Simulation summary

| formula | system | method | remark | Ir 4f7/2 core-electron binding energy (CEBE) from E_F on a scale anchored to one measured line [eV] | Ir 4f7/2 BE shift from the substrate signal [eV] |
|---|---|---|---|---|---|
| 0.25 ML O(fcc)/Ir(111)-(2×2) | surface Ir atom (bonded to 9 Ir, and to C of the adsorbate; 1.0 Å below the adsorbate-free surface's top heavy atom) beside intact adsorbed CF2, coverage 0.98 per nm² | PBEsol ΔSCF on r²SCAN+rVV10 geometries | its lab check passed, but had no case like this; at best metastable, as a reacted form is lower | 60.89 | 0.08 |